First-principles data

Within HSE06 + Boltzmann transport with a constant mean free path, rocksalt SnAs (r²SCAN geometry) (remark: the same calculation in r2SCAN missed its lab check) is found to have an ordinary RH (295 K, B → 0) of -2.58 ×10⁻¹⁰ m³/C.
LaPdPb (P-62m) (r2SCAN structure) was studied in r²SCAN with spin–orbit coupling + Boltzmann transport with a constant relaxation time (remark: the same calculation in r2SCAN missed its lab check on Hall coefficients for a constant mean free path; so anisotropic that a polycrystal's value can lie far from the mean), where its ordinary RH (B ∥ a, B → 0, 295 K) equals 4.08 ×10⁻¹⁰ m³/C, its ordinary Hall resistivity per unit field ρH/B at 295 K for weak B along c (negative for electron-like conduction) equals -8.70 ×10⁻¹⁰ m³/C and its directionally averaged low-field Hall coefficient R0 at T = 295 K equals -0.182 ×10⁻¹⁰ m³/C.
YMgPd (P-62m) (r²SCAN geometry) was studied in HSE06 + Boltzmann transport with a constant relaxation time (remark: the same calculation in r2SCAN missed its lab check on Hall coefficients for a constant mean free path; the mean Hall coefficient's sign depends on the scattering that is assumed; so anisotropic that a polycrystal's value can lie far from the mean), where its ordinary RH (B ∥ a, B → 0, 295 K) equals -0.848 ×10⁻¹⁰ m³/C, its ordinary Hall resistivity per unit field ρH/B at 295 K for weak B along c (negative for electron-like conduction) equals -9.55 ×10⁻¹⁰ m³/C and its directionally averaged low-field Hall coefficient R0 at T = 295 K equals -3.75 ×10⁻¹⁰ m³/C.
Within LAK + Boltzmann transport with a constant relaxation time, MnP-type IrSi (Pnma) (r²SCAN geometry, b < a < c setting) (remark: the same calculation in r2SCAN missed its lab check on Hall coefficients for a constant mean free path; the lattice has imaginary phonons at 295 K in one or more functionals; so anisotropic that a polycrystal's value can lie far from the mean) is found to have an ordinary RH (B ∥ a, B → 0, 295 K) of 5.86 ×10⁻¹⁰ m³/C, an initial slope dρ_H/dB of the ordinary Hall resistivity for B ∥ b at 295 K (negative if electron-like) of 3.04 ×10⁻¹⁰ m³/C, an ordinary Hall resistivity per unit field ρH/B at 295 K for weak B along c (negative for electron-like conduction) of 3.92 ×10⁻¹⁰ m³/C and a directionally averaged low-field Hall coefficient R0 at T = 295 K of 4.27 ×10⁻¹⁰ m³/C.
Within r²SCAN with spin–orbit coupling + Boltzmann transport with a constant mean free path, LaRhAs (I41md) (r2SCAN structure) (remark: the same calculation in r2SCAN missed its lab check; a component's sign depends on the scattering that is assumed) is found to have an ordinary RH (B ∥ a, B → 0, 295 K) of 4.41 ×10⁻¹⁰ m³/C, an ordinary Hall resistivity per unit field ρH/B at 295 K for weak B along c (negative for electron-like conduction) of 0.305 ×10⁻¹⁰ m³/C and a directionally averaged low-field Hall coefficient R0 at T = 295 K of 3.04 ×10⁻¹⁰ m³/C.
Within r²SCAN + Boltzmann transport with a constant mean free path, LuNi2Si2 (I4/mmm) (r²SCAN geometry) (remark: this method missed its lab check; the bands' parts of the mean Hall coefficient nearly cancel, so unequal scattering could change even its sign) is found to have an ordinary RH (B ∥ a, B → 0, 295 K) of 0.534 ×10⁻¹⁰ m³/C, an ordinary Hall resistivity per unit field ρH/B at 295 K for weak B along c (negative for electron-like conduction) of -0.674 ×10⁻¹⁰ m³/C and a directionally averaged low-field Hall coefficient R0 at T = 295 K of 0.131 ×10⁻¹⁰ m³/C.
Within PBEsol + Boltzmann transport with a constant mean free path, LiIrAl2 (Fm-3m) (r²SCAN geometry) (remark: the same calculation in r2SCAN missed its lab check) is found to have an ordinary RH (295 K, B → 0) of 0.429 ×10⁻¹⁰ m³/C.
Within r²SCAN + Boltzmann transport with electron-phonon scattering, B2 NiAl (Pm-3m) (remark: this method missed its lab check on Hall coefficients for a constant mean free path) is found to have an ordinary RH (295 K, B → 0) of 0.359 ×10⁻¹⁰ m³/C and a lattice-scattering-limited Hall mobility at 295 K of 6.8 cm²/Vs.
Lu5In3 (P63/mcm) (r²SCAN geometry) was studied in r²SCAN with spin–orbit coupling + Boltzmann transport with a constant relaxation time (remark: the same calculation in r2SCAN missed its lab check on Hall coefficients for a constant mean free path; a lower, magnetic state may exist; a component's sign depends on the scattering that is assumed), where its ordinary RH (B ∥ a, B → 0, 295 K) equals -2.51 ×10⁻¹⁰ m³/C, its ordinary Hall resistivity per unit field ρH/B at 295 K for weak B along c (negative for electron-like conduction) equals -4.09 ×10⁻¹⁰ m³/C and its directionally averaged low-field Hall coefficient R0 at T = 295 K equals -3.04 ×10⁻¹⁰ m³/C.
Within RPBE + Boltzmann transport with electron-phonon scattering, B2 LuIr (Pm-3m) (remark: the same calculation in r2SCAN missed its lab check on Hall coefficients for a constant mean free path; may not be converged) is found to have an ordinary RH (295 K, B → 0) of 4.65 ×10⁻¹⁰ m³/C and a lattice-scattering-limited Hall mobility at 295 K of 120 cm²/Vs.
SrNiGe (Pnma) (r²SCAN geometry, b < a < c setting) was studied in HSE06 + Boltzmann transport with a constant relaxation time (remark: the same calculation in r2SCAN missed its lab check on Hall coefficients for a constant mean free path; so anisotropic that a polycrystal's value can lie far from the mean), where its ordinary RH (B ∥ a, B → 0, 295 K) equals -3.63 ×10⁻¹⁰ m³/C, its initial slope dρ_H/dB of the ordinary Hall resistivity for B ∥ b at 295 K (negative if electron-like) equals 3.64 ×10⁻¹⁰ m³/C, its ordinary Hall resistivity per unit field ρH/B at 295 K for weak B along c (negative for electron-like conduction) equals -5.43 ×10⁻¹⁰ m³/C and its directionally averaged low-field Hall coefficient R0 at T = 295 K equals -1.80 ×10⁻¹⁰ m³/C.
Within LAK + Boltzmann transport with a constant relaxation time, HfMo2 (P63/mmc) (r²SCAN geometry) (remark: the same calculation in r2SCAN missed its lab check on Hall coefficients for a constant mean free path) is found to have an ordinary RH (B ∥ a, B → 0, 295 K) of -0.902 ×10⁻¹⁰ m³/C, an ordinary Hall resistivity per unit field ρH/B at 295 K for weak B along c (negative for electron-like conduction) of 5.27 ×10⁻¹⁰ m³/C and a directionally averaged low-field Hall coefficient R0 at T = 295 K of 1.16 ×10⁻¹⁰ m³/C.